First-principles data

Q: What does DFT-PBEsol give for Cl_i in bixbyite O3Y2 (in the lowest form on its migration path) (remark: a rival form or path lies close; not checked against measurements)?
A: The min eig(P_ij), elastic dipole tensor, q = -1, E_F − E_VBM = 0 (positive for expansion) is 7.8 eV, the intermediate principal value of the force dipole tensor (elastic dipole, positive for dilation of the crystal) in the -1 charge state, E_F at the valence band top is 15.4 eV and the largest elastic dipole eigenvalue at charge -1, Fermi energy at the valence-band maximum (positive if the lattice expands) is 25.1 eV.

Task: estimate the transition-state theory with Eckart tunneling on PBE0-D3(BJ)//ωB97X-D3(BJ) result for the gas-phase ligand exchange SiH3N(CH3)2 + Al(CH3)3 → SiH2(CH3)(N(CH3)2) + AlH(CH3)2 (remark: not checked against measurements).
Answer: decadic logarithm of the reaction rate constant in cm³ per molecule per second at 100 °C in the high-pressure limit -21.9, decadic logarithm of the reaction rate constant in cm³ per molecule per second at 200 °C in the high-pressure limit -20.6, decadic logarithm of the reaction rate constant in cm³ per molecule per second at 300 °C in the high-pressure limit -19.8 and decadic logarithm of the reaction rate constant in cm³ per molecule per second at 400 °C in the high-pressure limit -19.1

Q: What does r²SCAN+rVV10 give for a 3-atom Pt cluster on bare β-Mo2N(001) (unreacted with the surface) (remark: this method missed its lab check; rests on an intact structure that is metastable against reacting with the surface; the slab's magnetism may be an artefact; the flat form isn't level)?
A: The energy of the heaped or upright form less the flat-lying form is 1.92 eV.

Q: What does one-shot HSE06 on r²SCAN+rVV10 orbitals and geometries give for a Pca2_1 ZrO2 (011) slab in vacuum (8 cation layers) (polar axis c, with 1 × (NH2⁻ added on the positive face and H⁺ added on the negative face) per 38 Å² cell) (remark: not checked against measurements; sensitive to the arrangement of H; the k-mesh can miss a band edge)?
A: The χ (bulk CBM, P⁺ surface) is 2.11 eV and the electron affinity (EA) based on the bulk conduction band edge, on the face with negative polarisation charge is 1.26 eV.

Task: estimate the LDA on r²SCAN+rVV10 geometries result for Al_Hf–V_O complex at the 180° (100) domain wall in orthorhombic Pca2_1 Hf0.5Zr0.5O2 (with the tetragonal pattern reversed and the polar layers in register, cations ordered in planes that alternate along c, charge +1, defect at (0, 0, 0) and (-0.25, -0.25, -0.25) of the non-polar parent's cell, 3-fold O site, one defect per 51 Å² of wall, wall moving with oxygen crossing the cation plane) (remark: not checked against measurements).
Answer: intrinsic domain-wall motion barrier (no defect) for the same wall area 0.138 eV

Task: estimate the ωB97M-V//ωB97X-D3(BJ) result for the gas-phase dissociative electron attachment e⁻ + GeMe3(StBu) → GeMe2(StBu) + CH3⁻ (remark: not checked against measurements).
Answer: 0 K thermochemical limit for the reaction 3.25 eV

Task: estimate the r²SCAN on r²SCAN+rVV10 geometries result for a C atom (in C10H14IrO4; bonded to H and 2 C; one of 2 alike) of the adsorbed product of the step Si-H* + Ir(acac)3 → Si-Ir(acac)2* + Hacac on Si(100)-(2×1), with one H on each dimer atom (coverage 0.85 per nm²) (remark: the product may have lower forms).
Answer: ground-state partial charge on C from Bader analysis 0.04 e, Bader atomic charge q(C) in the core-hole final state, hole charge counted -1.27 e, core-hole-induced increase in the adsorbate's Bader electron count (overestimates CT) 0.19 and range of initial-state C 1s core-level shifts among like atoms (max − min) 0.10 eV

Task: estimate the r²SCAN+rVV10 result for a 6-atom Ir cluster on the bare ZrN(100) surface (lowest heaped or upright form) (remark: the program warned about an electronic state).
Answer: d_min(Ir-Ir) in the cluster 2.40 Å, shortest interatomic distance to N in the surface 1.99 Å, cluster charge by Bader (QTAIM) partitioning -3.13 e, μ_spin(cluster), Hirshfeld 0.9 μ_B and cluster adhesion energy referenced to the unrelaxed gas-phase cluster in its supported shape (positive means bound) 19.52 eV

Q: What does r²SCAN + T-matrix and Boltzmann transport give for Ta on Ga's site in wurtzite GaN (P63mc) (charge +2, no free-carrier scattering, 1e20 defects/cm³, averaged over directions) (remark: this method missed its lab check on dopants that give free carriers)?
A: The LTC at 300 K with the defect modelled solely by its mass difference ΔM is 116 W m-1 K-1.

Task: estimate the HSE06 at r²SCAN's lattice result for C on O's site next to Ge on Al's site in α-Al2O3 (R-3c) (charge -1, C1 symmetry, local vibrational mode: the 2nd highest of 2) (remark: its lab check passed, but had no case like this).
Answer: wave number within the harmonic approximation 954 cm^-1

Q: What does r²SCAN+rVV10 give for one Ti atom on free-standing monolayer 1H-WS2 with O in place of one S of the upper face (where it lands from above)?
A: The Bader charge of Ti is 1.32 e, the Ti magnetic moment (Hirshfeld) is 1.44 μ_B, the net spin magnetization is 2 μ_B, the shortest Ti–O distance d_min is 1.83 Å, the shortest Ti–S distance d_min is 2.46 Å and the shortest Ti–W distance d_min is 2.62 Å.

Q: What does rev-vdW-DF2 give for the reaction CH2CHCHCH2* → CH2CHCCH2* + H* on Rh(211) (remark: not checked against measurements)?
A: The reaction energy with each species adsorbed separately is 0.47 eV.

Task: estimate the r²SCAN+rVV10 result for Si2Cl6 adsorbed on bare α-quartz SiO2(0001), closed by siloxane bridges (coverage 0.70 per nm², intact).
Answer: net charge of the adsorbed species by Bader partitioning 0.02 e and change in vacuum level on adsorption 0.03 eV

Q: What does LAK give for Lu3Os (Pnma) (r2SCAN structure, axes c < a < b)?
A: The product of bulk resistivity and electron mean free path for current along a, with constant mean free path is 41.3 ×10⁻¹⁶ Ω m², the product of bulk resistivity and electron mean free path for current along b, with constant mean free path is 28.2 ×10⁻¹⁶ Ω m², the ρ₀λ product along c (constant mean free path approximation) is 36.4 ×10⁻¹⁶ Ω m² and the resistivity × mean free path (constant MFP, based on direction-averaged conductivity) is 34.4 ×10⁻¹⁶ Ω m².

Task: estimate the dielectric-dependent range-separated hybrid r²SCAN result for C on N's site in free-standing monolayer h-BN (remark: the conduction band edge is a weakly bound state; such values missed their lab check).
Answer: (+/0) thermodynamic transition level below the conduction band edge 7.36 eV and (0/−) thermodynamic transition level below the conduction band edge 3.39 eV

Task: estimate the ωB97X-D3(BJ) result for the gas-phase reaction Ru(chd)(CO)2 + Si(OH)(OSiH3)3 → RuH(OSi(OSiH3)3)(chd)(CO)2 (second reactant: a molecular model of a lone silanol; surface modeled: silica; chd: 1,3-cyclohexadiene) (remark: the path may end in a higher isomer of the product).
Answer: entropy change of the reaction at 298 K and 1 bar -224.9 J/(mol K) and zero-point energy correction to the reaction enthalpy 1.2 kJ/mol

Task: estimate the ωB97M-V//PBE0-D3(BJ) result for the gas-phase reaction GaH2Cl → GaH2 + Cl (remark: not checked against measurements).
Answer: BDE_298 444.9 kJ/mol, reaction free energy at 298 K and 1 bar 408 kJ/mol, reaction free energy at 500 K and 1 bar 382 kJ/mol and reaction free energy at 700 K and 1 bar 356 kJ/mol

Task: estimate the B2GP-PLYP-D3(BJ)//ωB97X-D3(BJ) result for the gas-phase dissociative ionization e⁻ + Zn(OSiMe3) → Zn + OSiMe3⁺ (rearranged) + 2 e⁻ (remark: not checked against measurements).
Answer: 0 K thermochemical limit for the reaction 8.01 eV

Q: What does DFT (r2SCAN) give for a Zn atom (bonded to 5 O; to 4 O without the defect; 2.62 Å from the defect) at interstitial H (charge -1; as a hydroxyl; nearest metals Ga at 2.6 Å, Zn at 2.6 Å, Zn at 2.8 Å, In at 2.9 Å and In at 3.1 Å) in amorphous form of InGaZnO4 (remark: such values missed their lab check; a learned potential made the glass; metals trap two of the electrons, and in HSE06 such forms are almost never as stable as charge +1)?
A: The electric quadrupole interaction constant C_Q(⁶⁷Zn) is 16.7 MHz and the asymmetry η_Q of the quadrupole coupling tensor is 0.70.

Task: estimate the r²SCAN+rVV10 on rescaled r²SCAN geometries result for B_i in CTi (Fm-3m) (most stable site, B next to 4 C and 4 Ti, B taken from α-rhombohedral B) (remark: not checked against measurements).
Answer: solution energy without ZPE correction 1.97 eV

Task: estimate the r²SCAN+rVV10 result for a Ru atom (bonded to 4 O) of intact adsorbed RuO4 on W(110) (clean surface) (coverage 0.88 per nm²) (remark: partly dissociated, with a bond stretched by over 18%; at best metastable, as a reacted form is lower).
Answer: shortest Ru–O bond length 1.64 Å, length of the longest ruthenium–oxygen bond 2.10 Å and height z (z = 0 at the top heavy atom of the adsorbate-free surface) 2.7 Å

Q: What does DFT (r2SCAN) give for the intrinsic stacking fault (ISF) on (111) in AlSb (F-43m) (under 3% tensile strain along the plane's normal, counting the work against that constant stress) (remark: not checked against measurements)?
A: The planar fault energy is 20.5 mJ/m².

Task: estimate the rev-vdW-DF2//r²SCAN+rVV10 result for the reaction H2O(g) → OH* + H* (dissociative adsorption) at the two atoms of one dimer (bare Ge and bare Ge) on 2×1-reconstructed clean Si(001) (2.36 nm² cell) (remark: not checked against measurements; the adsorbed state is at another site).
Answer: precursor-state adsorption energy before reaction (negative = bound) -0.77 eV

Q: What does LDA on r²SCAN geometries give for the IDB*-type inversion domain boundary on the (10-10) plane of OZn (P63mc) (under 2% compressive biaxial strain in the plane) (remark: not checked against measurements)?
A: The planar fault energy is 222 mJ/m².

Task: estimate the LAK + Boltzmann transport with a constant mean free path result for In9La11Ni4 (Cmmm) (r2SCAN structure, axes c < a < b) (remark: not checked against measurements).
Answer: orbital MR (B ⊥ I, Bλ = 100 T nm, three-axis average) 5.0 %, orbital MR (B ⊥ I, Bλ = 1000 T nm, three-axis average) 110 %, orbital contribution to the longitudinal magnetoresistance at Bλ = 100 T nm, averaged over x, y and z 2.1 % and orbital contribution to the longitudinal magnetoresistance at Bλ = 1000 T nm, averaged over x, y and z 23 %

Q: What does ωB97M-V//ωB97X-D3(BJ) give for gaseous CpH (name: cyclopentadiene)?
A: The vertical ionization energy is 8.51 eV and the adiabatic IP is 8.29 eV.

Task: estimate the LAK on r²SCAN geometries result for an O atom (bonded to 4 In; 3.36 Å from the defect) at an O vacancy (charge +2; the missing O was bonded to 3 In; nearest metals In at 2.5 Å, In at 2.9 Å, In at 3.2 Å, In at 3.6 Å and In at 3.8 Å) in amorphous form of In2O3 (remark: such values missed their lab check; a learned potential made the glass; includes a lasting rearrangement of the glass).
Answer: oxygen-17 quadrupolar coupling C_Q -2.43 MHz

Task: estimate the LAK + Boltzmann transport with a constant mean free path result for LuMo6S8 (R-3) (r2SCAN structure) (remark: the same calculation in r2SCAN missed its lab check; so anisotropic that a polycrystal's value can lie far from the mean).
Answer: ordinary Hall coefficient R_0 at 295 K in a weak field parallel to a (negative for electron-like carriers) 12.0 ×10⁻¹⁰ m³/C, ordinary part of the weak-field Hall coefficient at 295 K for H//c (R_H < 0 if electron-like) 24.6 ×10⁻¹⁰ m³/C and direction-averaged ordinary low-field Hall coefficient R_H at 295 K (negative for electrons) 16.2 ×10⁻¹⁰ m³/C

Task: estimate the optB88-vdW//rev-vdW-DF2 result for the reaction CH3CN* → CH2CN* + H* on Co(0001) (remark: the same calculation in rev-vdW-DF2 missed its lab check).
Answer: energy barrier for the surface reaction from the adsorbed initial state 0.96 eV and E_TS − E(gas-phase reactant) -0.69 eV

Q: What does r²SCAN+rVV10 on rescaled r²SCAN geometries give for Cl at a vacancy trap on the N sublattice of NTa2 (P-31m) (the lowest of the inequivalent N sites, Cl next to 6 Ta, including the vacancy's formation, Cl taken from Cl2 gas, removed N referred to the pure element) (remark: not checked against measurements)?
A: The solution energy without ZPE correction is 6.16 eV and the ΔE_sol (with r2SCAN ZPE correction) is 6.21 eV.

Task: estimate the ωB97M-V//r²SCAN+rVV10 result for TaCl5 on clean MgO(100) (coverage 0.71 per nm², intact) (remark: not checked against measurements; a bond of the surface opens).
Answer: E_slab+ads − E_slab − E_ads,free -2.93 eV

Task: estimate the HISS result for a pristine In–O bond near the a-SiO2/a-InGaZnO4 interface (structural model 2) (0.4 Å into the amorphous SiO2 from interface 1, total charge 0, reaction: In-O + H2O → In-OH + H-O) (remark: one path at one site in one model; the bonds that change differ from those named; an end point may not be fully relaxed; may include a change elsewhere in the stack; not checked against measurements).
Answer: reverse activation energy 0.27 eV